ωB97M-V//ωB97X-D3(BJ) run on gaseous YEt2(NH2), name: amidodiethylyttrium finished: Y 5s share of the extra electron's orbital in the rearranged anion = 40 %, Y 4d share of the extra electron's orbital in the rearranged anion = 18 %, share of the extra electron's orbital in the rearranged anion that lies outside the free atoms' occupied shells = 35 %, root-mean-square radius of the extra electron's orbital in the rearranged anion = 2.9 Å